{"compound": "chalcopyrite cadmium germanium phosphide", "space_group": "I-42d", "method": "HSE06", "theoretical bandgap [eV]": 1.8, "experiment": "band gap = 1.8 eV (chalcopyrite, 298 K)"}